adatom of vanadium on free-standing monolayer 2H-MoS2 / rev-vdW-DF2 / most stable charge state for E_F at midgap 0.00 e
an adatom of W on free-standing monolayer WSe2 (2H) under 2% biaxial compression / dielectric-dependent range-separated hybrid r²SCAN (remark: a charge is only barely stable) / most stable charge state for E_F at midgap 0.00 e / maximum stable charge state 1 e / lowest accessible stable charge state q -1 e